Crystal, Symmetry, Functional, DOS at EF [per eV per atom]
Cu₃Sn, Cmcm, r2SCAN meta-GGA, 0.23
Ca₂YScSe₄, P2/m, r2SCAN meta-GGA, 0.44
Y₃Co₈Al, R3m, r2SCAN meta-GGA, 0.97
ZrNi2Pt, I-4m2, r2SCAN meta-GGA, 0.49
LaOsGe₃, I4mm, r2SCAN meta-GGA, 0.38
CaRhGa₄, Pmma, r2SCAN meta-GGA, 0.21
AgAu₂Bi, P4/mmm, r2SCAN meta-GGA, 0.36
Y8GeP3Se4, R-3m, r2SCAN meta-GGA, 0.31
WRh2Pd4, C2/m, r2SCAN meta-GGA, 0.69
La₃Cu₂AgIn₃, P6̄2m, r2SCAN meta-GGA, 0.62
CaIr2Al4, Pnma, r2SCAN meta-GGA, 0.47
Mn2Rh5CuB2, P4/mbm, r2SCAN meta-GGA, 0.41
La₆AuIn₃, Pnnm, r2SCAN meta-GGA, 0.63
SrSc₄Ag₅, P4/mmm, r2SCAN meta-GGA, 0.68
Zr3RhS, Cmcm, r2SCAN meta-GGA, 0.38
Ga₃Sn₅, P4/mmm, r2SCAN meta-GGA, 0.52